cyclo[CH(SiI)CHCHCHCH](ads) → cyclo[CH(Si)CHCHCHCH](ads) + I(ads) over Si-terminated NbSi2 (10-12) | r2SCAN+rVV10//rev-vdW-DF2 (remark: not checked against measurements) | reaction energy E_rxn, non-interacting separate adsorbates -0.83 eV
adsorbate reaction HF* + O* ⟶ OH* + F* on the (321) surface of molybdenum | RPBE//rev-vdW-DF2 (remark: not checked against measurements) | reaction energy E_rxn, non-interacting separate adsorbates -1.43 eV
(110)-oriented rutile TiO2 with a bare surface, etch step *OH + *OH → *O + H2O(g) (H2O forming from OH and a neighbouring OH; once the site has reacted with 2 HBr), 1.15 nm² cell | rev-vdW-DF2//r2SCAN+rVV10 (remark: not checked against measurements; other bonds change too; sensitive to the slab's thickness; the initial surface may have a lower form) | reaction energy with products at infinite separation, best site found 1.47 eV
elementary step C2H6* + * → C2H5* + H* on Cu(111) | rev-vdW-DF2 (remark: not checked against measurements) | reaction energy E_rxn, non-interacting separate adsorbates 0.91 eV
a-Si3N4 with 4.3 NH2/nm² and 4.3 NH/nm², reaction [C2H3O2]* + Mo(NtBu)2(NMe2)2 → NMe2* + [C2H3O2]Mo(NtBu)2(NMe2) (Mo(NtBu)2(NMe2)2 = bis(tert-butylimido)bis(dimethylamido)molybdenum) at a full inhibitor layer of acetic acid (bound by AcOH + NH2* → C2H3O2* + NH3; 4.3 per nm²), less one molecule per cell,, 1.16 nm² cell | r2SCAN+rVV10 (remark: not checked against measurements; its edge-sharing tetrahedra may be unusually reactive; one patch of a glass that a learned potential made; the slab has a lower form) | reaction energy with the products still adsorbed, referenced to the separated reactants -1.06 eV | ΔEr for non-interacting reactants going to non-interacting products -0.32 eV
SiF2I(a) → SiF2(a) + I(a) on CoSi(100)-Co/Si | rev-vdW-DF2 (remark: not checked against measurements) | reaction energy E_rxn, non-interacting separate adsorbates 0.18 eV
ligand detachment step on CoSi2(111) with Si termination (Co(CH3N(CH2)CH2CH2N(CH3)CH3)Cl2* → CoCl2* + CH3N(CH2)CH2CH2N(CH3)CH3*) | RPBE//rev-vdW-DF2 (remark: this method puts whole depositions too far uphill) | reaction energy E_rxn, non-interacting separate adsorbates -0.54 eV
reaction Ru(C6H6)(tmm)* + O* → Ru(CH2C(CH)CH2)(C6H6)* + OH* on Ru(0001), tmm: trimethylenemethane | rev-vdW-DF2 (remark: this method puts whole depositions too far uphill) | reaction energy E_rxn, non-interacting separate adsorbates -1.86 eV
amorphous SiO2 of low density, reaction Si-O + H2O → Si-OH + H-O of one molecule with one Si-O bond, at one 1.63 Å bond picked as typical, with the attacked Si bonded to 4 O, and the leaving O to 2 Si at an angle of 127° to the bond | rev-vdW-DF2 on r2SCAN+rVV10 geometries (remark: the same calculation in r2SCAN+rVV10 missed its lab check on reaction energies; the glass is a bond-switching model; other bonds change too) | reaction energy relative to the gas-phase molecule and the pristine glass (negative = exothermic) 0.50 eV
the reaction Ti(CH3)* → Ti(CH2)* + H* on Al-terminated γ-TiAl(110) | optB88-vdW//rev-vdW-DF2 (remark: this method puts whole depositions too far uphill) | reaction energy E_rxn, non-interacting separate adsorbates -0.25 eV
the reaction CH3* → CH2* + H* on Mo/N-terminated β-Mo2N(001) | optB88-vdW//rev-vdW-DF2 (remark: not checked against measurements) | reaction energy E_rxn, non-interacting separate adsorbates -0.08 eV
elementary step CH3CHCHC* + * → CH2CHCHC* + H* on Ir(111) | rev-vdW-DF2 (remark: not checked against measurements) | reaction energy E_rxn, non-interacting separate adsorbates -0.19 eV